Calculated properties

Within ωB97X-D3(BJ), gaseous GaMe2(hmds) (name: (bis(trimethylsilyl)amido)dimethylgallium) is found to have a Ga–C distance (center to ligand) of 1.967 Å, an interatomic distance d(Ga-N) of 1.861 Å, an angle C-Ga-C of 122 degrees and a C–Ga–N valence angle of 119 degrees.

Within ωB97X-D3(BJ), the transition state of the gas-phase ligand exchange GaH2(CH3) + SiH4 → GaH3 + SiH3CH3 (singlet path) is found to have a length of the Ga-C bond being cleaved of 2.13 Å, a Mayer bond order of the breaking Ga–C bond of 0.56, a length of the Si-H bond being cleaved of 1.72 Å, a Mayer bond order of the breaking Si–H bond of 0.42, a length of the developing gallium–hydrogen bond of 1.66 Å and a MBO(Ga···H) for the bond being formed of 0.48.

Within ωB97X-D3(BJ), the pre-reaction complex of the gas-phase protolysis Ga(C<sub>2</sub>H<sub>5</sub>)<sub>2</sub>(NH<sub>2</sub>) + NH<sub>3</sub> → Ga(C<sub>2</sub>H<sub>5</sub>)(NH<sub>2</sub>)<sub>2</sub> + C<sub>2</sub>H<sub>6</sub> (singlet) is found to have a r_Ga–C (bond cleaved in the reaction) of 1.99 Å, a Mayer bond index of the Ga-C bond that the reaction cleaves of 1.01, a r_H–N (bond cleaved in the reaction) of 1.01 Å, a Mayer bond index of the H-N bond that the reaction cleaves of 0.97, a r(Ga–N) for the bond made in the reaction of 2.19 Å and a bond order (Mayer) of the Ga–N bond formed on going from reactants to products of 0.38.